Simulation summary

| formula | system | theory | remark | segregation energy, E(La at site) − E(La at slab centre) [eV per La] |
|---|---|---|---|---|
| unsupported 6-cation-layer (010) slab cleaved from ferroelectric o-Hf0.5Zr0.5O2 (Pca21) | polar axis c, Hf and Zr in alternate planes, 2×1 cell, bare, doped with 1 La for Hf and 1 interstitial H per 53 Å² cell, dopants in the second cation layer | one-shot HSE06 on r2SCAN+rVV10 orbitals and geometries | the same calculation in r2SCAN+rVV10 missed its lab check; the doped film is only metastable with the dopants in the middle; includes a lasting rearrangement of the host with the dopants in the middle | -0.628 |